PBEsol+SOC gives La2HfN2S2 (space group I4/mmm) a theoretical band gap of 0.54 eV.